First-principles data

## La2NIBr2 (space group C2/m)
r2SCAN+rVV10 results
n(La 5d) per atom summed over filled states: 1.6
DOS-weighted average of E − E_VBM over occupied La 5d states: -2.02 eV
n(La 4f) per atom summed over filled states: 0.2
DOS-weighted average of E − E_VBM over occupied La 4f states: -1.05 eV
n(N 2p) per atom summed over filled states: 3.9
DOS-weighted average of E − E_VBM over occupied N 2p states: -0.77 eV